Calculated properties

Q: What does HSE06 give for F on O's site in amorphous InGaZnO4 (cooled at 270 K/ps) (at an O site originally bonded to Zn at 1.87 Å, Zn at 1.98 Å, In at 2.08 Å, In at 2.22 Å) (remark: a learned potential made the glass; not checked against measurements; one site in one model; includes a lasting rearrangement of the glass)?
A: The transition level below conduction band (+1/-1) is -0.67 eV.